Simulation summary

Crystal, Space group, Theory, Density [g cm⁻³], a-axis length [Å], c-axis lattice parameter [Å], Average nearest-neighbor distance at the 6-coordinate Hf site [Å]
HfO₆PbSr₂, P4/mmm, PBEsol, 7.588, 4.162, 8.299, 2.061